Computed values

InB2Sb3 (Imm2), (100) surface, 7.9 Å film by PBE -> electron affinity χ 4.3 eV
SnGeSe2 (Pmc21), nanosheet, 2-layer-thick film by LDA (remark: doubtful) -> electron affinity χ 4.3 eV
PbCl2, nanosheet by PBE -> electron affinity χ 4.2 eV
zinc-blende GaP (F-43m), (110)-oriented surface, 21.1 Å slab by r²SCAN -> electron affinity χ 4.2 eV [experiment: electron affinity 3.45 eV (single crystal, (110) face, cleaved surface, approximate preliminary value, photoemission)]
HfZrPtS6, nanosheet by vdW-DF2 -> electron affinity χ 5.1 eV
Sc4InN5 (C2/m), (100) surface, 18.4 Å film by HSE06+D3(BJ) -> electron affinity χ 3.2 eV
Tl2As2TiS6 (P-3), (10-10)-oriented surface, 5.7 Å slab by PBE -> electron affinity χ 3.9 eV
zinc-blende HgSe, (110)-oriented surface, 4.3 Å slab by LDA -> electron affinity χ 4.5 eV